Computed values

- Sr2RuSnO6 (space group P4/mmm): MACE-MPA-0 (machine-learned potential) isotropic shear modulus μ (Hill approximation) 72.84 GPa, VRH-averaged elastic modulus E 188.5 GPa, elastic constant C11 257.4 GPa, elastic constant C12 103.2 GPa, elastic constant C13 97.54 GPa, elastic constant C33 260.2 GPa
- VRuO4 (space group Cmmm), +2% biaxial strain in the (001) plane: DFT (r2SCAN) density of states N(E) averaged over approximately EF ± 0.2 eV 0.533 states/eV per atom